rhombohedral C2Cs2NaO6 (#166) was studied in r2SCAN (remark: metallic, and in good metals electrons carry most of the heat), where its longitudinal wave speed cL equals 3.11 km s⁻¹, its shear-wave speed cs equals 1.42 km s⁻¹, its average acoustic velocity equals 1.61 km s⁻¹, its θD equals 188 K and its κph,min equals 0.51 W/(m K).